DFT results

When the gas-phase reaction TiCl2(OiPr)2 → TiCl(OiPr)2 + Cl is calculated with ωB97M(2)//PBE0-D3(BJ), the bond-breaking enthalpy at 298 K is 411.4 kJ/mol.

We ran scalar-relativistic r2SCAN on an isolated pair of neutral Ti and Br atoms (lowest electronic state found, the interaction energy over the bare nuclei's repulsion) (remark: not checked against measurements; r2SCAN's free Ti atom has a configuration that isn't the lowest in CCSD(T)) and found that its screening function at r = 0.9 Å is 0.0152, its screening function at r = 1 Å is 0.0108, its screening function at r = 1.1 Å is 0.00773, its screening function at r = 1.2 Å is 0.00556, its screening function at r = 1.3 Å is 0.00391 and its screening function at r = 1.4 Å is 0.00265.

We ran DFT (r2SCAN) on an O atom (bonded to 1 Ga and 2 Zn; 2.81 Å from the defect) at an O vacancy holding one H (charge -1; as H on metal; the missing O was bonded to 2 Ga and 2 Zn; nearest metals Zn at 2.0 Å, Ga at 2.0 Å, Zn at 2.0 Å, Ga at 2.4 Å and Zn at 3.3 Å) in amorphous-phase InGaZnO$_4$ (remark: not checked against measurements; a learned potential made the glass; metals trap two of the electrons, and in HSE06 such forms are almost never as stable as charge +1; without the cell's charged background, about 0.2 eV higher per unit of positive charge; with the core hole its sign may differ) and found that its initial-state chemical shift of the O 1s binding energy from its mean in the defect-free film is -0.10 eV and its O 1s binding energy shift without final-state effects, relative to the same atom in the absence of the defect is -0.24 eV.

We ran r2SCAN+rVV10 on a rutile cell of 8 TiO$_2$ formula units with 2 Ti replaced with La and 1 O atom removed (coherent epitaxial (101) film on SnO$_2$, most stable of the arrangements tested, P1 structure) (remark: not checked against measurements; the rutile cell is probably only metastable; the rutile cell is partly reconstructed; for one orientation of the dopants) and found that its normalized projection of the VBM onto O atoms is 0.95, its Ti character of the CBM is 0.91 and its O character of the CBM is 0.08.

When the removal of one iodine atom from an isolated HOI molecule to leave OH is calculated with r2SCAN-D4//ωB97X-D3(BJ) (remark: not checked against measurements), the BDE at 0 K is 1.94 eV.

We ran r2SCAN+rVV10 on one Xe atom on free-standing monolayer h-BN with a triangular nine-atom hole (six B and three N) whose 9 rim atoms each carry one H (in its physisorption well) and found that its net spin magnetisation is 0.00 μ_B.

We ran optB88-vdW//rev-vdW-DF2 on the reaction Ru(C6H6)(tmm)(g) + 2 (CH3)3CNH2(g) → Ru(s) + 8 C2H4(g) + 2 HCN(g) (tmm: trimethylenemethane) (remark: this method missed its lab check, putting depositions too far uphill) and found that its ΔE$_{elec}$ of reaction is 7.31 eV, its thermodynamic driving force as ΔG of reaction at 200 °C, each gas at 1 bar is 0.98 eV, its thermodynamic driving force as ΔG of reaction at 300 °C, each gas at 1 bar is -0.19 eV and its thermodynamic driving force as ΔG of reaction at 400 °C, each gas at 1 bar is -1.35 eV.

When a Zn atom (bonded to 5 O; to 4 O without the defect; 3.63 Å from the defect) at an O vacancy (charge +2; the missing O was bonded to 1 Ga and 3 Zn; nearest metals Zn at 2.0 Å, Zn at 2.5 Å, Zn at 2.7 Å, Ga at 2.8 Å and Ga at 3.1 Å) in amorphous In-Ga-Zn oxide (In:Ga:Zn = 1:3:6) is calculated with LAK on r2SCAN geometries (remark: such values missed their lab check; a learned potential made the glass; includes a lasting rearrangement of the glass), the ⁶⁷Zn NQCC (C_Q) is 23.4 MHz.

When β-lithium aluminide (Fd$\bar{3}$m, no. 227) (r²SCAN geometry) is calculated with hybrid DFT (HSE06), the ⟨v$_F$⟩ is 5.54 ×10⁵ m/s.

When B on Ge's site in diamond-cubic Ge (Fd-3m) is calculated with DD-RSH-CAM + a hydrogenic model with r2SCAN's band mass (remark: an unsure finite-size correction; spin-orbit coupling matters here, and is left out; this method missed its lab check), the trap level E$_t$ − E$_v$ (0/-) is 0.01 eV and the trap depth E$_c$ − E$_t$ (0/-) is 0.70 eV. In experiments on Ge (Fd-3m), the defect level above the valence band is 10.3 meV (for B, acceptor) and the defect level above the valence band is 0.0104 eV (for B, acceptor, Ge site).

We ran r2SCAN+rVV10 on fluorinated bixbyite In2O3(111), with 3.4 bridging F per nm² (remark: a thin slab's edges, which may be those of its other face) and found that its absolute VBM position (vacuum level = 0) is -7.25 eV and its absolute CBM position (vacuum level at 0) is -5.48 eV.

When substitutional O on the S site in a freestanding puckered SnS monolayer is calculated with r2SCAN+rVV10 with spin–orbit coupling (remark: the same atoms are lower as another defect; such values missed their lab check), the trap level E$_t$ − E$_v$ (0/2-) is 2.01 eV, the trap depth E$_c$ − E$_t$ (0/2-) is -0.22 eV and the defect level ε(0/-2) with respect to the vacuum level is -2.96 eV.